DFT results

* F-terminated amorphous Al2O3 (7.2 F nm⁻²), reaction HfCl4 → HfCl3* + Cl*, simulation cell cross-section 1.11 nm²: r2SCAN+rVV10 (remark: one patch of a glass that a learned potential made; the slab has a lower form) d(Hf–F) of the new bond in the product 2.22 Å, d(Cl–Al) of the new bond in the product 2.26 Å
* α-cristobalite SiO2(101) slab terminated by 4.9 single Si–OH groups per nm² of surface, etch step (*O)3Hf(OH) + HF(g) → (*O)3HfF + H2O(g) (HF replacing OH; Hf in place of the reacting Si atom), supercell cross-section 1.63 nm²: r2SCAN+rVV10 d(Hf–F) of the new bond in the product 1.91 Å
* fluorinated m-HfO2(-111) with 18.3 F/nm², etch step *HfF5 + HF(g) → *HfF5-F + H (on 1 O) (HF splitting its H-F bond), 1.31 nm^2 surface supercell: r2SCAN+rVV10 (remark: a surface atom is also pulled from its site; the surface is metastable, as it has a lower form) bond length of the newly formed Hf–F bond in the product state 1.90 Å